Simulation summary

- gas-phase dissociative electron attachment e⁻ + BMe(OiPr) → B(OiPr) + CH3⁻: ωB97M-V//ωB97X-D3(BJ) (remark: not checked against measurements) reaction threshold energy from thermochemistry at 0 K 2.22 eV
- the gas-phase ion-pair formation e⁻ + SbCl2(NCO) → SbCl(NCO)⁺ + Cl⁻ + e⁻: PBE0-D3(BJ)//ωB97X-D3(BJ) (remark: not checked against measurements) reaction threshold energy from thermochemistry at 0 K 8.00 eV